Calculated properties

formula; symmetry; case; method; result
LiZnAuSn; F-43m; -; optB88-vdW; density of states within about 0.2 eV of the Fermi level 0.247 states/eV per atom
Pb₂GeSi; R3m; -; LDA; "density of states within about 0.2 eV of the Fermi level 0.520 states/eV per atom; mean Fermi velocity 8.021 10⁵ m/s"
Cu2AgAl; Fm-3m; on the lattice of Cu2NiAl; RPBE; "density of states within about 0.2 eV of the Fermi level 0.238 states/eV per atom; mean Fermi velocity 12.98 10⁵ m/s"
Pd₃NiGe₄; Pm; pressure: 2.5 GPa; r2SCAN; density of states within about 0.2 eV of the Fermi level 0.254 states/eV per atom